* amorphous oxide of In and Zn in the atomic ratio 1:1, In atom (bonded to 5 O; 2.73 Å from the defect) at interstitial H (charge +1; as a hydroxyl; nearest metals Zn at 2.4 Å, In at 2.5 Å, Zn at 2.6 Å, In at 2.6 Å and In at 2.7 Å): LAK on r²SCAN geometries (remark: such values missed their lab check, which had only other elements; a learned potential made the glass) quadrupole coupling C_Q of ¹¹⁵In 177 MHz
* gas-phase reaction Si(tBu)4 → Si(tBu)3 + tBu: PBE0-D3(BJ) bond dissociation enthalpy at 298 K 265.4 kJ/mol, reaction entropy at 298 K and 1 bar 257 J/(mol K)